First-principles data

Formula	Space group	Functional	E_form [eV per atom]
PbRhCeH2	P63/mmc	r2SCAN	-0.6